Simulation summary

Calculations on Hf5Co2In4 [Pbam] with r2SCAN meta-GGA yield a density of states at the Fermi level with spin-orbit coupling of 0.22 per eV per atom. Calculations on CaScIr [P4/nmm, tetragonal] with r2SCAN meta-GGA yield a density of states at the Fermi level with spin-orbit coupling of 0.23 per eV per atom and a cohesive energy per atom with spin-orbit coupling (SOC) of 4.83 eV atom⁻¹. With r2SCAN meta-GGA, we obtain for Mg3HfIr4 [P4/mmm] a density of states at the Fermi level with spin-orbit coupling of 0.33 per eV per atom and a cohesive energy per atom with spin-orbit coupling (SOC) of 5.22 eV atom⁻¹. Calculations on PtZnGa2 [Cmcm, orthorhombic] with r2SCAN meta-GGA yield a density of states at the Fermi level with spin-orbit coupling of 0.27 per eV per atom. With r2SCAN meta-GGA, we obtain for Sc4Ir2PdGa [R-3m, rhombohedral] a density of states at the Fermi level with spin-orbit coupling of 0.54 per eV per atom. With r2SCAN meta-GGA, we obtain for RhBiP [P21/c, monoclinic] a density of states at the Fermi level with spin-orbit coupling of 0.04 per eV per atom. With r2SCAN meta-GGA, we obtain for LaPd2Au3 [P6/mmm, hexagonal] a density of states at the Fermi level with spin-orbit coupling of 0.23 per eV per atom. Calculations on Cu3Cr8SnS16 [R3m, rhombohedral] with r2SCAN meta-GGA yield a density of states at the Fermi level with spin-orbit coupling of 0.25 per eV per atom.